{"formula": "RbPbBi", "sg": "C2221", "xc": "r2SCAN", "formation energy [eV/atom]": -0.4}
{"formula": "ScBC", "sg": "P6₃/mmc", "xc": "r2SCAN", "formation energy [eV/atom]": -0.7}
{"formula": "V₃MgO₆", "sg": "P1̄", "xc": "r²SCAN+D3", "formation energy [eV/atom]": -2.7}
{"formula": "Ru₃Cr₃Sr₅O₁₇", "sg": "Cm", "xc": "r2SCAN", "formation energy [eV/atom]": -2.2}
{"formula": "Zn₂TeCl₂", "sg": "I4̄m2", "xc": "r²SCAN+D4", "formation energy [eV/atom]": -1.0}
{"formula": "Mn₂OCl₂", "sg": "Fdd2", "xc": "HSE06", "formation energy [eV/atom]": -1.7}
{"formula": "YNi4CuSi3", "sg": "Cmcm", "xc": "r2SCAN", "formation energy [eV/atom]": -0.3}
{"formula": "Ag₂Na₂F₁₃", "sg": "P1", "xc": "r2SCAN", "formation energy [eV/atom]": -1.3}